First-principles data

## BaCoO₆Te (C2)
r²SCAN+U results
Ba 5p PDOS per atom integrated over occupied states: 5.9
normalized first moment of the occupied Ba 5p projected density of states about the VBM: -10.06 eV
Co 3d PDOS per atom integrated over occupied states: 6.9
normalized first moment of the occupied Co 3d projected density of states about the VBM: -3.16 eV
Te 5s PDOS per atom integrated over occupied states: 0.7
normalized first moment of the occupied Te 5s projected density of states about the VBM: -8.96 eV

## Cd₂Na₃NpS₆ (C2/m)
r²SCAN results
average electron effective mass: 4.90 mₑ

## NiSnZn (F4̄3m)
r²SCAN results
wavelength of the dip in reflectivity: 520 nm
reflectivity at the dip: 43 %

## VRu2Rh8 (C2/m), 99Ru Mössbauer spectrum
r²SCAN results
Ru Mössbauer isomer shift with respect to ruthenium metal: -0.05 mm/s
eQV_zz(Ru): 0.12 mm/s
EFG Vzz (Ru): 1.56 ×10²¹ V/m²
EFG asymmetry parameter η at the Ru site: 0.49

## CoLi₄O₆Pb (C2)
r²SCAN+U results
electron DOS mass mde: 5.1 mₑ
Nc at room temperature: 2.9e+20 cm⁻³
energy separation to the next conduction band of the same spin: 0.22 eV
effective hole mass: 2.8 mₑ
hole DOS effective mass: 3.7 mₑ
hole effective density of states (Nv) at room temperature: 1.8e+20 cm⁻³

## Al2Ti7O15 (P-1)
r²SCAN+U results
shear modulus G: 94.4 GPa
Young's modulus: 247 GPa
Poisson coefficient: 0.31
crystallographic density Dx: 4.13 g cm⁻³
bulk modulus: 212 GPa
Ranganathan–Ostoja-Starzewski anisotropy index: 0.36

## Ca3Pd3Sn (Cmcm)
r²SCAN results
unscreened free-electron (Drude) plasma energy: 3.36 eV
lowest unscreened intraband plasma energy over electric-field directions: 2.36 eV
lowest bulk plasmon energy: 10.92 eV
localized surface plasmon resonance quality factor −ε1/ε2 at 633 nm: 0.65
solar absorptance of an opaque sample: 38 %
VLT (10 nm film): 43 %

## B₆Ba₆O₁₈SrZr (R3̄)
r²SCAN results
EFG Vzz (B): 2.59 ×10²¹ V/m²
EFG asymmetry parameter η at the B site: 0.36
unsigned quadrupole coupling constant (QCC) of B: 2.55 MHz
highest B NQR frequency: 1.30 MHz

## CrF₆KNa₂ (P2₁/c)
r²SCAN+U results
minimum chromium–fluorine bond distance d_min: 1.90 angstrom
minimum sodium–fluorine bond distance d_min: 2.25 angstrom
minimum potassium–fluorine bond distance d_min: 2.44 angstrom

## As₄BeMgSn₂ (I4̄)
r²SCAN + spin-orbit coupling results
spin-orbit splitting energy Δ0 of the valence band: 0.31 eV
valence-band spin splitting: 1 meV
k-linear spin-splitting coefficient of the valence band: 0.10 eV Å
spin-splitting energy ΔE (CB): 0.00 meV
conduction-band spin-splitting coefficient α: 0.12 eV Å

## C24H24O18Yb2 (P-1)
r²SCAN+rVV10 results
hole DOS effective mass: 4.7 mₑ
hole effective density of states (Nv) at room temperature: 2.5e+20 cm⁻³
energy separation to the next valence band of the same spin: 0.08 eV
energy separation between the spin-up and spin-down valence-band maxima: 0.00 eV

## Ir₅MgMo₄ (P4/mmm)
r²SCAN results
formation enthalpy: -0.33 eV/atom

## As₄Rh₄Sr₃ (I4̄3m)
r²SCAN results
Drude plasma energy ħΩ_p: 2.44 eV
square root of the mean-square Fermi velocity: 2.23 ×10⁵ m/s
ρ0λ product: 21.7 ×10⁻¹⁶ Ω m²

## Ba₂CrF₆ (Cmce)
r²SCAN+U results
convex hull distance ΔE_hull: 34 meV/atom
crystallographic density Dx: 5.17 g cm⁻³

## In₅NiPdSr (Imm2)
r²SCAN results
unsigned quadrupole coupling constant (QCC) of Ni: 2.51 MHz
highest Ni NQR frequency: 1.38 MHz
EFG Vzz (Pd): 1.33 ×10²¹ V/m²
EFG asymmetry parameter η at the Pd site: 0.96
unsigned quadrupole coupling constant (QCC) of Pd: 21.2 MHz
highest Pd NQR frequency: 5.64 MHz

## Ba₄In₂Mg₃ (C2/m)
r²SCAN results
total magnetic moment per atom: 0.06 Bohr magnetons per atom